{"formula": "Br-covered Si(001)-2×1", "case": "neutral Te atom on Si's site, 2.36 nm² cell", "xc": "rev-vdW-DF2//r²SCAN+rVV10", "remark": "r2SCAN+rVV10 missed its lab check", "energy of segregation from the ninth to the first atomic layer, with the Br of that site evolved as ½ Br2 gas, negative when favourable [eV]": -0.42}